First-principles data

B2 WMo (space group Pm-3m) was studied in PET-OMAD-S (machine-learned potential), where its energy relative to the Cmmm phase equals -3.06 meV/atom.